{"formula": "CsBiSTe", "sg": "R3m", "xc": "GGA-PBEsol", "lowest zone-centre optic mode frequency (negative when imaginary) [1/cm]": 43.80, "mean high-frequency relative permittivity": 9.893, "static refractive index n(0) averaged over directions": 3.145}
{"formula": "La2NiP2", "sg": "No. 139", "case": "+3% biaxial strain in the (100) plane", "xc": "r²SCAN", "lowest zone-centre optic mode frequency (negative when imaginary) [1/cm]": 62.26}